{"compound": "ScZrZn₂Ga₂", "space_group": "No. 164", "method": "DFT (r2SCAN)", "E_form [eV per atom]": -0.57}
{"compound": "Na₂LaTmTe₄", "space_group": "No. 10", "method": "r²SCAN+rVV10", "E_form [eV per atom]": -1.58}
{"compound": "Fe₂Rh₅Pd", "space_group": "No. 139", "method": "DFT (r2SCAN)", "volume magnetization μ0M [T]": 0.91, "spin polarization at EF [%]": -4}
{"compound": "Rb₂YInI₆", "space_group": "No. 146", "method": "r²SCAN+rVV10", "I 5p PDOS per atom integrated over occupied states": 5.4, "mean energy of the filled iodine 5p states measured from the valence band edge [eV]": -1.91}